Computed values

HSE06 on r2SCAN geometries run on amorphous InGaZnO4, Zn atom (bonded to 4 O at 1.89 to 1.99 Å), defect-free, quenched sample 6 (remark: such values missed their lab check; a learned potential made the glass) finished: ⁶⁷Zn NQCC (C_Q) = -18.8 MHz